MgSSeZn (#186), neutral sulfur vacancy defect (VS), 32-atom host supercell by HSE06 -> theoretical largest energy gap near the Fermi level 2.548 eV, theoretical E_LUMO − E_HOMO 2.548 eV
Sb6S2Te7 (C2/m), (100) surface, 8.3 Å film by PBEsol -> valence band maximum below the vacuum level 4.81 eV
SrAu6Ga2 (C2/m), neutral Sr vacancy, 36-atom cell by r2SCAN -> average nearest-neighbor outward relaxation at the defect site -0.022 angstrom, greatest distance moved by any host atom 0.049 angstrom
V4AgGaC2 (P-6m2) by r²SCAN+D3(BJ)-ATM (remark: doubtful: it includes the strain energy of another functional's geometry) -> enthalpy of formation -0.46 eV/atom
HfN₄Ti₂V (#99), molybdenum incorporated on the titanium sublattice (Mo_{Ti}) (site 1 of 2), 1 out of 8 by r2SCAN -> unit cell dimension a 3.043 angstrom, unit-cell parameter c 8.629 angstrom, average distance from the dopant site to its 6 nearest neighbors 2.180 angstrom, volumetric strain based on volume per atom 0.425 %
IrNb₆Ni (#200), silver incorporated on the iridium sublattice (AgIr), 1 out of 4 by r2SCAN -> average DOS within approximately ±0.4 eV of the Fermi level 0.920 states/eV per atom
BiPdTi₆ (#200) by optB86b-vdW -> average DOS within approximately ±0.4 eV of the Fermi level 1.178 states/eV per atom
Br₂CoCrS₂ (#11), freestanding sheet, 2 ML by HSE03 -> theoretical E_gap 1.50 eV